Calculated properties

Formula & Case & Theory & Remark & E_seg,min (from a bulk Au substitutional site, negative if bound) [eV] \\
\hline
K solute atom in the Σ7 (321)/[-111] symmetric tilt GB in face-centred cubic Au & Γ = 1/0.95 atoms/nm² & RPBE & the same calculation in r2SCAN missed its lab check & -0.94 \\